Simulation summary

Q: What does PBEsol give for Zn substituting for Fe in SrLaFeSnO6 [Pc] (1 in 4) (remark: not the ground state)?
A: The net spin magnetic moment per cell is 14 μB and the maximum atom-resolved spin moment is 3.675 μB.

Q: What does HISS give for carbon-site boron (site 2 of 4) in Hf5Ti2C7 [P-1] (1 of 14 replaced)?
A: The mean density of states in a window of roughly ±0.4 eV centred on E_F is 0.120 states/eV per atom.

Q: What does r2SCAN-L give for P substituting for C (next to 3 Hf and 3 Ti) in HfWTi2C4 [R-3m] (1 in 16) (remark: doubtful: the cells may differ in a second way, such as a distortion that only some of them made, so their differences needn't come from the stated change)?
A: The mean density of states in a window of roughly ±0.4 eV centred on E_F is 0.230 states/eV per atom.

Task: estimate the PET-OMat-S (machine-learned potential) result for the (11-20) surface of MoRu4Co [P-6m2] (4.0 Å film).
Answer: surface energy σ 2.73 J/m^2